Computed values

monoclinic Cd2Ge2AsP3 (C2) | r²SCAN | reciprocal of the direction-averaged inverse hole effective mass: 0.155 m0 | median energy of optical excitations: 3.853 eV | mixing enthalpy with respect to I-42d CdGeP2 and I-42d CdGeAs2: 3.119 meV per atom
rhombohedral Ga6Ge5 (R-3c), neutral antisite Ge on the Ga sublattice, Ga-rich environment, 44 atoms per supercell | r²SCAN (remark: doubtful) | energy of formation: 0.72 eV
Gd2Ge2O7 (C2/m) | DSH | theoretical width of the largest electronic gap close to EF: 7.226 eV | theoretical ε(lowest unoccupied) − ε(highest occupied): 7.226 eV | maximum local spin moment: 6.978 Bohr magnetons
EuCu2Si2 (I4/mmm), (100) surface, 4.0 Å film | GGA-PBEsol | average nearest-neighbor distance ⟨dNN⟩: 2.453 angstrom | z_max − z_min of the slab's atomic positions: 2.162 angstrom | minimum atomic pair distance r_min: 2.329 angstrom
monoclinic AgCu3Au4Sn4 (C2/m), (010) face, 13.1 Å thick film | HISS (remark: doubtful: the k-mesh, or the interpolation on it, may be too coarse) | electronic DOS in a window of about ±0.2 eV centered on the Fermi energy: 0.365 states/eV per atom
monoclinic TaPt2S2Se4 (Cm) | DFT-LDA | theoretical band gap: 0.00 eV
AuGaS2 (Cc), (010) surface, 4.2 Å film | HSE | average nearest-neighbor distance ⟨dNN⟩: 2.312 angstrom | z_max − z_min of the slab's atomic positions: 2.285 angstrom | minimum atomic pair distance r_min: 2.305 angstrom
In2PSb (Pm), neutral P vacancy (site 2 of 3), 24-atom cell | GGA-PBEsol (remark: doubtful) | total spin magnetic moment of the cell: 0.246 Bohr magnetons | maximum local spin moment: 0.018 Bohr magnetons
tetragonal SrZn11 (I41/amd) | vdW-DF2 (remark: doubtful: it includes the strain energy of another functional's geometry) | formation energy: -0.06 eV per atom
triclinic SnSi3S4Te4 (P1) | LAK | energy at which optical absorption first reaches 10 per micrometre: 2.676 eV | reflectance at 589 nm: 25.35 % | optical constant n at 589 nm: 3.008 | extinction coefficient at 589 nm: 0.234 | optical constant n at 193 nm: 2.146 | extinction coefficient at 193 nm: 1.772
tetragonal CuGa2Te4 (P-42m), neutral antisite Ga on the Cu sublattice, cell size N_atoms = 28 | HSE | electronic DOS in a window of about ±0.4 eV centered on the Fermi energy: 0.309 states/eV per atom
Hf7TiIr4 (Cm), far pair | r²SCAN | minimum distance between the two titanium atoms: 4.807 angstrom
tetragonal Ir3Rh2 (I4/mmm), neutral vacant Ir site (next to 4 Ir and 8 Rh), cell size N_atoms = 25 | GGA-PBEsol | electronic DOS in a window of about ±0.4 eV centered on the Fermi energy: 1.062 states/eV per atom
trigonal niobium(II) sulfide (NbS) (P3m1), Nb-site Ni, sublattice concentration 1/18 | PET-OMat-S (machine-learned potential) | ΔE_sub: 0.87 eV
Zr3Ir2NiZn2Ga (Cm) | TPSS | electronic DOS in a window of about ±0.4 eV centered on the Fermi energy: 0.644 states/eV per atom
tetragonal HfFeGe (P4/nmm), (001) face, 12.4 Å thick film | r²SCAN | workfunction: 3.55 eV
Hf2Ta4C5 (C2/m), N substituting for C (next to 6 Hf), 1 in 15 | r2SCAN+rVV10 (remark: doubtful: it includes the strain energy of another functional's geometry) | ΔE_sub: -1.67 eV
LiFePb2O6 (R3), neutral Pb-on-Fe antisite, 40-atom cell | HSE | electronic DOS in a window of about ±0.4 eV centered on the Fermi energy: 0.056 states/eV per atom | spin polarization near the Fermi level: -6.08 % | total spin magnetic moment of the cell: 2.953 Bohr magnetons | maximum local spin moment: 0.989 Bohr magnetons
tetragonal Y3ScAg2 (P4/mmm), (101) face, 13.6 Å thick film | r2SCAN+D3(BJ)-ATM | surface energy σ: 1.33 J/m2
WCl3Br (C2/m), Te substituting for Br, 1 in 6 | r2SCAN+D3(BJ) (remark: doubtful: it includes the strain energy of another functional's geometry) | ΔE_sub: 1.76 eV
hexagonal Hf6FeIn2 (P-62m) | GGA-PBEsol | electronic DOS in a window of about ±0.4 eV centered on the Fermi energy: 1.020 states/eV per atom
Cd5Hg2Te7 (Cm) | r²SCAN | unit-cell parameter a: 8.040 angstrom | cell length b: 4.642 angstrom | c-axis length: 26.63 angstrom
monoclinic Ta5Mo (C2/m), (100) face, 9.8 Å thick film | HSE12 | theoretical band gap: 0.00 eV
monoclinic La6SbTe3S2 (C2/m), (010) face, 6.5 Å thick film | GGA-PBEsol | surface energy σ: 0.91 J/m2
monoclinic CsNbP2O8 (C2/m), neutral Cu in an interstitial position, cell size N_atoms = 36 | r²SCAN | theoretical width of the largest electronic gap close to EF: 1.787 eV | theoretical ε(lowest unoccupied) − ε(highest occupied): 0.083 eV
monoclinic Hf2ZrSnS8 (C2/m), 2D sheet, 3-layer-thick film | rVV10 | me*: 0.37 m0
orthorhombic Si8C2SnGe5 (Fmm2) | PET-MAD-S 1.6 (machine-learned potential) | atomic volume: 18.7 Å3/atom
hexagonal Pt3B (P6322), B-site Al, sublattice concentration 1/6 | MVS | electronic DOS in a window of about ±0.4 eV centered on the Fermi energy: 0.412 states/eV per atom
rhombohedral CaBi2SnO6 (R3), neutral vacant O site (3-fold site), cell size N_atoms = 40 | HSE | theoretical width of the largest electronic gap close to EF: 2.736 eV | theoretical ε(lowest unoccupied) − ε(highest occupied): 2.736 eV
monoclinic Mg2SeS5 (C2/c) | PET-OMat-S (machine-learned potential) | bulk modulus K: 39 GPa
Si2GeSn (R3m) | GGA-PBEsol | electronic DOS in a window of about ±0.4 eV centered on the Fermi energy: 0.068 states/eV per atom
AgIn4 (I4/mmm), neutral C interstitial, 25-atom cell | GGA-PBEsol (remark: doubtful) | electronic DOS in a window of about ±0.4 eV centered on the Fermi energy: 0.381 states/eV per atom